Simulation summary

OFR2 gives C_{N} in AlN2Zr3 in P6_3/mmc (1-in-12 replacement) a density of states within about 0.4 eV of the Fermi energy of 0.444 states/eV per atom.

r²SCAN gives Sc2Zr3N4 in P-3m1 a heat of formation of -1.87 eV per atom.

r²SCAN predicts that the (010) surface of Rb2Se5 in C2/m (12.7 Å film) has an electron affinity χ of 3.41 eV.

HSE predicts that neutral Y_{i} in As6La5Y in C2/m (36-atom supercell, referenced to the pure elements) (remark: doubtful: it includes the strain energy of another functional's geometry) has a formation enthalpy of 2.38 eV.

LDA gives neutral Pd_{Pt} in Cu3Pd4Pt in Pmma (32-atom supercell, referenced to the pure elements) (remark: doubtful: it includes the strain energy of another functional's geometry) a formation enthalpy of 0.13 eV.

r²SCAN predicts that a slab model of the (101) surface of tungsten digermanide (ca. 12 Å thick) has a work function Φ of 4.92 eV.

PET-OMat-S+D3(BJ) (machine-learned potential) predicts that Ga_{Mg} (site 3 of 3) in ordered Mg0.625Zn0.375O in P2/m (1-in-10 replacement) has an energy of substitution of 4.17 eV.

HSE gives a (010)-oriented surface of wolframite indium niobate (17.4 Å thick film) a γ_surf of 0.74 J m⁻².

GGA-PBEsol gives Ga_{Al} in AlAuNb in P-6m2 (1-in-12 replacement) an energy of substitution of 0.11 eV.

HSE predicts that the (10-10) surface of Au5CuSn6 in P-31m (6.4 Å film) has a work function Φ of 4.40 eV.

r²SCAN predicts that ordered Ge0.4Si0.6 in Imma has a computed widest DOS gap near the Fermi level EF of 0.589 eV and a computed electronic gap between occupied and empty levels of 0.589 eV.

r²SCAN gives the (101) surface of Sr2La4Sn3O2 in I4/mmm (14.5 Å film) a work function Φ of 2.51 eV.

bond-order (force field) gives Cd6TeSe5 in P1 a Hill shear modulus of 20.41 GPa, an E_VRH of 54.96 GPa, a maximum zone-centre phonon frequency ω_max of the modelled cell of 243.8 1/cm, a mixing enthalpy with respect to P3121 CdTe and P3121 CdSe of 15.00 meV/atom, a νH of 0.346 and a polycrystalline longitudinal sound velocity of 3.671 km s⁻¹.

r²SCAN predicts that a (001)-oriented surface of Ni2SeTe2 in P-1 (9.9 Å thick film) has a density of states within about 0.2 eV of the Fermi energy of 0.612 states/eV per atom.

SevenNet-l3i5+D3(BJ) (machine-learned potential) predicts that HfSe6Sn2 in P-31m has a cell volume per atom of 25.7 Å³ per atom.

GGA-PBEsol predicts that the (010) surface of Ga2PSb in Cm (6.1 Å film) has an ionization potential of 4.99 eV.